First-principles data

MgZn₂Se₃ (P-4m2) was studied in r²SCAN+D3(BJ), where its m_h* (harmonic average over directions) equals 0.457 m_0.